Calculated properties

With rev-vdW-DF2, we obtain for HCOOH* → CHOH* + O* on Ru(0001) with 1.3 2,4-dimethylpentadienyl ligands per nm² preadsorbed (1.59 nm² cell, dmpd: 2,4-dimethylpentadienyl) an O-C separation at the saddle point for the dissociating bond of 1.81 Å, an imaginary frequency of the transition state (magnitude, rigid slab) of 286 cm-1, a q$_{Bader}$(ads) at the TS of -0.71 e and an E$_{ZPE}$(TS) − E$_{ZPE}$(IS) of -0.03 eV. Calculations on CO$_{2}$* → CO* + O* on a NiSi(111) slab (Ni/Si-terminated) with a preadsorbed CO coverage of 8.6 nm⁻² (supercell area of 1.16 nm²) with rev-vdW-DF2 yield an O-C separation at the saddle point for the dissociating bond of 1.61 Å, an imaginary frequency of the transition state (magnitude, rigid slab) of 183 cm-1, a q$_{Bader}$(ads) at the TS of -1.68 e and an E$_{ZPE}$(TS) − E$_{ZPE}$(IS) of -0.04 eV.